{"compound": "amorphous InGaZnO4 quenched at 3 K/ps", "system": "O atom (bonded to 2 In and 1 Zn; 2.99 Å from the defect) at an O vacancy holding one H (charge +1; as H on metal; the missing O was bonded to 1 In, 1 Ga and 2 Zn; nearest metals Ga at 1.9 Å, Zn at 2.1 Å, Zn at 2.5 Å, In at 2.6 Å and Ga at 3.5 Å)", "method": "HSE06 on r2SCAN geometries", "remark": "such values missed their lab check; a learned potential made the glass", "quadrupole coupling C_Q of ¹⁷O [MHz]": 5.82}